DFT results

Formula; Case; Method; Remark; Result
a-InGaZnO4:O_i; at a site where it rests at charge 0 as a peroxide ion, with O bonded to Ga at 1.86 Å, and O bonded to Zn at 2.01 Å, In at 2.15 Å, Fermi level at the conduction band minimum, against ½O2; HISS; "a learned potential made the glass; not checked against measurements, and a related check on crystals missed; one site in one model; includes a lasting rearrangement of the glass"; E^f (q = -2) -2.36 eV
amorphous oxide of In and Zn in the atomic ratio 1:2; "O atom (bonded to 3 In and 1 Zn; 3.23 Å from the defect) at interstitial H (charge +1; as a hydroxyl; nearest metals Zn at 2.4 Å, Zn at 2.5 Å, Zn at 2.6 Å, Zn at 2.7 Å and In at 2.7 Å)"; r2SCAN; "not checked against measurements; a learned potential made the glass; without the cell's charged background, about 0.2 eV higher per unit of positive charge; with the core hole its sign may differ"; "initial-state O 1s binding energy relative to the average for oxygen in the defect-free film -0.14 eV; O 1s binding energy shift without final-state effects, relative to the same atom in the absence of the defect 0.04 eV"
transformation of NH2OH plus SiH(SiH3)(OSiH3)2 into SiH(ONH2)(OSiH3)2 plus SiH4 under aqueous conditions; purely implicit solvation in pure water, undissociated molecules at 1 M; ωB97M-V/C-PCM//B3LYP-D4; checked against only a few measurements; reaction free energy at 25 °C -121.6 kJ mol⁻¹
rs-ZnO with 12.5% Y and 6.25% charge-compensating vacancies on the cation sites; relaxed lattice parameters and positions (zero stress), one Zn39Y6O48 SQS, no configurational averaging; HSE06 on r2SCAN+rVV10 geometries; not checked against measurements; "valence band offset relative to the wurtzite phase (anion-aligned) -0.31 eV; CBM relative to wurtzite CBM (aligned at the anions) 0.37 eV"